Calculated properties

| Formula | Symmetry | Functional | Calculated E<sub>g</sub> [eV] |
|---|---|---|---|
| tetragonal Ba<sub>2</sub>Cd<sub>4</sub>P<sub>2</sub>SbAs | I4mm | DD-PBE0 | 0.64 |
| Cd4ZnHgSe6 | P1 | evGW0@PBEsol | 0.95 |